Calculated properties

Compound, Space group, Case, Theory, Remark, Result
"CO2* on CO-precovered Ni-terminated δ-Ni2Si(100) (cell axes ordered b < a < c, 5.7 CO per nm²)", -, in-plane cell area 1.05 nm², r2SCAN+rVV10//rev-vdW-DF2, the same calculation in rev-vdW-DF2 missed its lab check on clean surfaces; it binds differently on the clean surface, adsorption energy penalty vs. the clean surface (positive = weaker binding) 0.34 eV
adsorbate-free cubic-phase TaN(100) with structural distortion, -, "surface Ta atom (bonded to 5 N, and to N of the adsorbate; level with the adsorbate-free surface's top heavy atom) beside adsorbed atomic N, surface coverage 0.65 nm⁻²", PBEsol ΔSCF on r2SCAN+rVV10 geometries, "its lab check passed, but had no case like this; the thin slab distorts; the surface is metastable, as it has a lower form; the slab is probably too thin, so it may be 0.4 eV off; a bond of the surface opens", Ta 4f7/2 core-level shift with respect to the substrate line -1.07 eV
the aqueous oxidation of the Ge-Ge bond of GeH2(GeH3)-GeH3 (a cluster model of germanium) by HO2⁻, -, "2 further explicit waters, etchant at 1 mol/L, one-step oxidation", ωB97M-V/SMD//B3LYP-D4, this method missed its lab check; ωB97M-V's barriers for Ge and SiGe are far above those from measured etch rates, gas-phase electronic contribution to the activation free energy at 25 °C -26.6 kJ mol⁻¹; contribution of implicit solvation to the free energy of activation at 25 °C 94.2 kJ mol⁻¹; vibrational zero-point term in the activation Gibbs energy at T = 25 °C 3.2 kJ mol⁻¹; thermal contribution to the activation enthalpy (excluding zero-point energy) at 25 °C 1.0 kJ mol⁻¹; entropic contribution (−TΔS‡) to the Gibbs free energy of activation at 25 °C 50.1 kJ mol⁻¹
amorphous In-Ga-O with In:Ga = 3:1, -, "In atom (bonded to 5 O; to 6 O without the defect; 2.34 Å from the defect) at an O vacancy (charge +2; the missing O was bonded to 2 In and 2 Ga; nearest metals Ga at 2.2 Å, Ga at 2.3 Å, In at 2.3 Å, In at 2.4 Å and Ga at 3.6 Å)", LAK on r2SCAN geometries, "such values missed their lab check, which had only other elements; a learned potential made the glass", C_Q(¹¹⁵In) 189 MHz
cassiterite (tin dioxide), -, "Al–Sb defect pair (Al_{Sn}–Sb_{Sn}), minimum-energy configuration at every charge state", HSE06, not checked against measurements, "change in defect formation energy at -1.5% volumetric strain under hydrostatic deformation, charge state 0 -211 meV; change in defect formation energy at +1.5% volumetric strain under hydrostatic deformation, charge state 0 198 meV; change in defect formation energy at -2% biaxial strain in the (001) plane for charge state 0 -282 meV; change in defect formation energy at +2% biaxial strain in the (001) plane for charge state 0 205 meV; change in defect formation energy at -1% strain under uniaxial stress along [100] for charge state 0, most favorable orientation -25 meV; change in defect formation energy at +1% strain under uniaxial stress along [100] for charge state 0, most favorable orientation 26 meV"
"thermal ALD of ZrSi2 on Si-terminated ZrSi2(021) (axes c < a < b) from Zr(N(CH3)2)4, then Si2Cl6, then H2", -, "doses: 10 Pa for 2 s then 100 Pa for 10 s then 100 Pa for 10 s, with 5 s purges", a mean-field microkinetic model on rev-vdW-DF2 (worse than guessing on published processes), "this model missed its lab check; growth from the precursor alone may be false; the model has no sink for the precursor's carbon, so any that stays limits growth; no growth of ZrSi2, with solid C favoured; that may be false, as this functional puts deposition too far uphill; not yet steady", net per-cycle Si growth at 200 °C 0.084 atoms/nm²; net per-cycle Zr growth at 200 °C 0.084 atoms/nm²
"gas-phase reaction (MeCp)Rh(1,3-chd) + CH3SH → Rh(CH3S)(1,3-chd) + MeCpH", -, "MeCpH: 1-methylcyclopentadiene, chd: 1,3-cyclohexadiene", ωB97X-D3(BJ), -, "entropy of activation at 298 K with respect to the free reactants (singlet channel, 1 bar standard state) -171.1 J/(mol K); ZPE(TS) − ΣZPE(isolated reactants) for the singlet path -5.5 kJ mol⁻¹"
MoO2Cl2 on the pristine SrO-terminated (001) surface of tetragonal SrTiO3, -, "undissociated, 0.83 molecules/nm²", rev-vdW-DF2//r2SCAN+rVV10, not checked against measurements; the real surface's reconstruction is left out, "adsorption energy, defined as E(adsorbate/surface) − E(surface) − E(free adsorbate) -3.51 eV"
GaAs, F-43m, "Au on Ga's site at the Ga core of the 90° Shockley partial, Burgers vector 1/6⟨112⟩, line along ⟨110⟩, glide plane (111), core structure: glide set, with the double-period reconstruction, one defect per 16.0 Å of line", r2SCAN, -, "nearest-neighbour distance of Au in the bulk, charge state -1 2.49 Å; Lowdin charge of Au, bulk defect in charge state -1 0.67 e; Hirshfeld magnetic moment of Au in the bulk in charge state -1 0.20 Bohr magnetons"
monoclinic zirconium dioxide, #14, "Cd on the Zr site (Cd_{Zr}), total magnetic moment 0 μB for q = 0 and 1 μB for q = -1", r2SCAN, "one charge is never the lowest (negative U); one vibration describes it poorly; from an extrapolated curve; such barriers missed their lab check, and real ones can be far lower", "classical electron trapping barrier from configuration-coordinate potential energy curves, defect charge 0 before capture 0.01 eV; Marcus barrier for electron capture in charge state 0 0.00 eV"
a single Ag adatom on monolayer 1T-HfS2, -, -, r2SCAN+rVV10, this method missed its lab check on barriers; may depend on the cell and k-mesh, minimum activation energy for surface diffusion by hopping 0.159 eV
4H-silicon carbide, -, "Fe on the Si site (Fe_{Si}), Si_h site, net magnetic moment 3 μB when the charge is +1 and 4 μB when it is 0", HISS, the spin is unsure; such values missed their lab check, "Eem^vert (e⁻ capture, initial q = +1) 2.81 eV; optical ionization energy (vertical) for electron detrapping from charge 0 3.46 eV; vertical emission energy for radiative capture of a hole by the defect in charge state 0 0.22 eV; vertical absorption energy for exciting a valence band electron to the defect at charge +1 0.87 eV"
"zinc-blende ZnS(110) with one H2S per outermost Zn, two thirds intact and one third as SH + H", -, "Si atom (in SiH3; bonded to 3 H, and to S of the surface) of the adsorbed product of the step S-H* + SiH3(NiPr2) → S-SiH3* + HNiPr2, surface coverage 0.82 nm⁻²", r2SCAN on r2SCAN+rVV10 geometries, "the surface is metastable, as it has a lower form; the product may have lower forms", Bader atomic charge q(Si) in the electronic ground state 2.59 e; atoms-in-molecules (AIM) charge on Si with the core vacancy present and its charge counted 1.55 e; adsorbate's uptake of Bader electrons in response to core ionisation (overstates the charge transfer) 0.79
low-cristobalite SiO2(101) (single-silanol coverage: 4.9 nm⁻²), -, "band of the O-H stretch of hydrogen-bonded OH bonded to Si (one mode per cell) at the reacting site after the step O-H* + Hf(NEt2)4 → O-Hf(NEt2)3* + HNEt2, in-plane cell area of 1.6 nm²", rev-vdW-DF2, the product may have lower forms, mean bond distance of the stretching bonds 1.036 Å
"fluorine-doped rutile GeO2 (P42/mnm), 3.12% O-site substitution, 2.2×10²¹ cm⁻³", -, "non-SOC calculation, ordered array of neutral impurities, host at its undoped r2SCAN lattice constants", LAK on r2SCAN geometries, the same calculation in HSE06 missed its lab check, optical band gap widening of the undoped host with the same number of electrons in the rigid-band model 1.848 eV; optical effective mass m*_opt from rigidly filling the undoped host's conduction band with as many electrons 0.553 m0; bare plasma frequency ωp of the pristine host under rigid-band n-type doping to the same carrier density 2.36 eV
substitutional Cl at the O site in a-InGaZnO with In:Ga:Zn = 2:3:1, -, averaged across sites, HSE06 (relaxed in HSE06), a learned potential made the glass; not checked against measurements; a lower hop is often missed; one hop doesn't show how mobile it is; the sites that gave a value needn't be typical, "lowest barrier to a single site-to-site hop of Cl, q = +1 1.26 eV"
bare GaN(10-10) surface, -, "ordered monolayer of the carboxylic acid C12H22O2 (R-COOH → RCOO* + H*, R = undec-10-enyl, H* on a surface anion), 3.04 molecules/nm², 1 per cell", rev-vdW-DF2, -, number of gauche defects in the tails 0 per cell; average number of molecule–surface bonds 2 per molecule; bond length ⟨r(O_mol–Ga_surf)⟩ 1.99 Å
CoAl, Pm-3m, "in tension along [221], other stresses relaxed", r2SCAN, "run without spin, though a magnetic state lies lower at the highest stress; past the first instability in r2SCAN", smallest Christoffel matrix eigenvalue ρv² over all directions at 17.5% tensile strain -2.2 GPa; smallest Christoffel matrix eigenvalue ρv² over all directions at 20% tensile strain -11.5 GPa
the gas-phase dissociative ionization e⁻ + Cr(CO)5(PF3) → Cr(CO)5⁺ + PF3 + 2 e⁻, -, -, B2GP-PLYP-D3(BJ)//ωB97X-D3(BJ), not checked against measurements; the double hybrid and the other functionals disagree; a ground state's spin is unsure, thermochemical threshold at 0 K 10.93 eV
gaseous PH2Me, -, name: methylphosphine, binary-encounter-Bethe (BEB) theory on G0W0 levels//ωB97X-D3(BJ), not checked against measurements, "k_ion (Maxwellian electrons, kBT = 2 eV) 2.4e-16 m³/s; k_ion (Maxwellian electrons, kBT = 3 eV) 1.9e-15 m³/s; k_ion (Maxwellian electrons, kBT = 5 eV) 1.2e-14 m³/s; k_ion (Maxwellian electrons, kBT = 10 eV) 6e-14 m³/s"
A-lanthana, -, "H–O defect pair (H_{i}–O_{i}), charge -1, at a 6-fold site of O, C2h symmetry, local vibrational mode: the 3rd highest of 5", r2SCAN, the structure may be metastable in r2SCAN, "ν_harm 1088 cm⁻¹; harmonic vibrational frequency (70-site supercell, single k-point) 1086 cm⁻¹; harmonic vibrational frequency of the deuterated defect (H → D) 800 cm⁻¹"
"orthorhombic antipolar ZrO2 (space group No. 61, Pbca) containing europium on 6.25% of its cation sites and charge-balancing oxygen vacancies on 1.56% of its O sites", -, "fully relaxed, single Zr30Eu2O63 SQS", LDA, not checked against measurements, total energy relative to the ferroelectric orthorhombic phase (Pca21) -7.5 meV per formula unit
Mo(CO)6 + bare wurtzite ZnO(10-10) system, -, "undissociated, 0.75 molecules/nm²", HSE06-D3//r2SCAN+rVV10, not checked against measurements, "adsorption energy, defined as E(adsorbate/surface) − E(surface) − E(free adsorbate) -1.48 eV"
"initially bare α-Al2O3(0001), then modified (O replaced by 2 F: 5.1 per nm²)", -, "recoil ejection of AlF from the surface, kick along the outward normal to the group AlF as a whole with ligands that it shared with its neighbours, which has 2 Al-O, 2 Al-F and 1 F-Al bonds to the surface and whose Al lies 1.70 Å below the highest atom, 1.37 nm² cell at 0 K", HSE06 on r2SCAN geometries, not checked against measurements, single-point removal energy of neutral AlF with no geometry optimization 12.48 eV
a-In–Ga–Zn–O with cation ratio In:Ga:Zn = 2:1:3, -, "In atom (bonded to 5 O; to 6 O without the defect; 2.58 Å from the defect) at an O vacancy holding two H (charge 0; as two H on metals; the missing O was bonded to 4 In; nearest metals In at 2.2 Å, In at 2.3 Å, In at 2.4 Å, In at 2.8 Å and Zn at 3.0 Å)", LAK on r2SCAN geometries, "such values missed their lab check, which had only other elements; a learned potential made the glass; the sign means little, as η is near 1", C_Q(¹¹⁵In) -196 MHz
In at the coincidence interface of Mo(110) with TiN(001), -, "one solute atom per 0.84 nm², matched at 12:10 surface cells, rotated by 26.2°, TiN strained by -1.9% and -4.1%", PBEsol, "not checked against measurements; an idealized interface, with no sites tried inside the TiN", "segregation energy at the most stable site, relative to a substitutional site in bulk Mo (negative = favorable segregation) -0.55 eV"
amorphous Ga-Zn-O with Ga:Zn = 5:1, -, "O atom (neighbours Ga at 1.79 Å (which has 4 O), Ga at 1.88 Å (4 O), Ga at 1.91 Å (5 O)), defect-free, melt-quenched sample 2, broadened by 1 eV, energy scale aligned to the experimental peak of ZnO", LAK with a full core hole on r2SCAN geometries, such values missed their lab check; a learned potential made the glass, oxygen K-edge XAS onset (0.25 Mb cross-section threshold) 533.23 eV; centroid energy of the O K-edge absorption spectrum between 528 and 548 eV 538.83 eV; O K-edge absorption peak energy (single peak) 534.8 eV
ordered Ga0.75Al0.25P, #215, "Ru on the Ga site (Ru_{Ga}), ordered phase of the alloy", DD-RSH-CAM, -, 300 K emission peak width (FWHM) for capture of a CBM electron by the +1 charge state 0.27 eV
Nb at the coincidence interface of Rh(111) with Ta-terminated WC-type TaN(0001), -, "one solute atom per 1.00 nm², matched at 16:13 surface cells, rotated by 13.9°, TaN strained by 1.5% and 1.5%", PBEsol, "the same calculation in r2SCAN missed its lab check; an idealized interface, with no sites tried inside the TaN; the conductor would break within itself first", "change in ideal work of separation per segregant atom, Rice-Wang thermodynamic model, segregant on the TaN fracture surface (negative if embrittling) 2.80 eV"
As-vacancy defect near the interface of pseudomorphically strained Al0.25Ga0.75As on GaAs(001), -, "9.2 Å from interface 1 on the GaAs side, site with 4 Ga neighbors", r2SCAN, one site in one model; the defect moves or rebonds away from this site; not converged with the cell's size; the same calculation in HSE06 missed its lab check, Fermi level position above the GaAs VBM where the stable charge state changes between -1 and -3 0.62 eV
fivefold site of ScF3(100), -, "ligand transfer F* + HCl → Cl* + HF, which hands Cl to a top Sc atom (originally bonded to 5 F), surface area of 1.62 nm² per cell", ωB97M-V//r2SCAN+rVV10, r2SCAN+rVV10 missed its lab check on barriers; a barrierless path may exist; a higher saddle may lie on the way; a lower path may exist; a more strongly bound state lies off this path; the saddle covers only a later part of the step; the saddle may be that of another motion, "maximum energy climb along the path through desorption, from any state to a later one 0.88 eV"
amorphous Ga-Zn-O with Ga:Zn = 2:1, -, "O atom (bonded to 2 Ga and 1 Zn; 3.52 Å from the defect) at an O vacancy (charge +2; the missing O was bonded to 3 Ga; nearest metals Ga at 2.7 Å, Ga at 2.7 Å, Ga at 3.3 Å, Zn at 3.3 Å and Ga at 3.3 Å)", r2SCAN, such values missed their lab check; a learned potential made the glass, ¹⁷O C_Q 5.03 MHz; EFG asymmetry parameter η 0.82